First-principles data

At the r2SCAN+U level, V5SiO8 (F-43m) shows a mean atomic volume of 10 Å³/atom.
According to r2SCAN, the (001) surface of Bi5Fe7O18 (C2) has a surface energy γ of 0.6 J/m^2.
According to PBEsol, intermetallic Fe₂CoRhAl₄ (R-3m) has a heat of formation of -0.6 eV atom⁻¹.
At the r2SCAN+rVV10 level, Cs2SrCdI6 (I4/m) shows a crystallographic density D_x of 4.53 g/cm³, an energy relative to the most stable decomposition products of 33 meV per atom and a cohesive energy of the solid of 2.86 eV atom⁻¹.
At the HSEsol level, antifluorite Ca₂Si shows a mean atomic volume of 30 Å³/atom.
According to r2SCAN, Zn3CoTaN4 (Pm) has a largest atomic magnetic moment of 1.79 μ_B and an abs(P(E_F)) of 42 %.
According to r2SCAN, FeNbTe (iron niobium telluride) (F-43m) has an incompressibility of 127 GPa.
At the r2SCAN level, the (102) surface of NbRe2Rh5 (Pmmn) shows a surface energy γ of 2.8 J/m^2.
At the r2SCAN level, Tm₅ZrMnCo₉Si₂ (P6₃mc) shows a heat of formation of -0.4 eV atom⁻¹.
At the r2SCAN+DMFT at 600 K with a fixed double counting level, Ti₃MnFe₄Co₄AlSi₃ (Fm-3m) (double counting: fixed, kelvin: 600) shows a relative DMFT spectral weight of the magnetic ions at the poorer gap edge (taken as 0 for no gap or a gap set by a wide band) of 0.00 %.
According to r2SCAN, intermetallic W₃CrPt₈ (Cmmm) has a modulus of rigidity of 135 GPa and an E-modulus of 351 GPa.
At the r2SCAN level, intermetallic Mn₃Pd (P6₃/mmc) shows an energy lowering from the most stable collinear to a non-collinear spin structure of 18.1 meV per magnetic atom, a frozen-geometry noncollinear (NCL) energy gain of 18.8 meV per magnetic atom, a noncoplanar energy gain ΔE vs. the lowest collinear or coplanar spin arrangement of 0.0 meV per magnetic atom, an energy gain ΔE of the lowest spin order identified, collinear or noncollinear, vs. the candidate's own order of 18.1 meV per magnetic atom, a spin-spin angle θ_ij of the nearest noncollinear pair of 120 degrees and a net moment per magnetic atom from an unconstrained noncollinear calculation of 0.00 μ_B.